PdAgAu2 [#123], Au-197 Moessbauer spectrometry
functional: DFT-r2SCAN
ΔE_Q(Au): 0.34 mm/s
zz component of the Au electric-field-gradient tensor in its principal axis system: 3.22 ×10²¹ V/m²
η_Q(Au): 0.00

Y2IrCu3Ge4 [P-4m2], 193Ir Mössbauer spectrum
functional: DFT-r2SCAN
ΔE_Q(Ir): -2.69 mm/s
zz component of the Ir electric-field-gradient tensor in its principal axis system: -17.4 ×10²¹ V/m²
η_Q(Ir): 0.00